compound	case	method	remark	pre-reaction adsorption energy (negative = energetically favorable) [eV]	final-state energy with the by-product desorbed, referenced to the isolated reactants [eV]	E(separated products) − E(separated reactants) at the best site found [eV]	relative energy of the adsorbed product state before desorption (separated reactants = 0) [eV]	desorption energy of the gaseous byproduct [eV]
α-cristobalite SiO$_{2}$(101) surface with 4.9 single silanol groups/nm²	reaction O-H* + SiH3Cl → O-SiH3* + HCl (first ligand exchange), 1.63 nm² cell	r2SCAN+rVV10	not checked against measurements	-0.38	-0.02	-0.14	-0.34	0.32